formula & system & theory & remark & ¹¹⁵In quadrupolar coupling constant C_Q [MHz] \\
\hline
amorphous InGaZnO$_{4}$ & In atom (bonded to 5 O at 2.06 to 2.25 Å), quenched structure 4, no defects & LAK on r2SCAN geometries & such values missed their lab check, which had only other elements; a learned potential made the glass & -170 \\